{"formula": "CdO2Sn", "case": "2D sheet", "xc": "HSE06", "remark": "doubtful", "electron affinity (EA) [eV]": 3.53}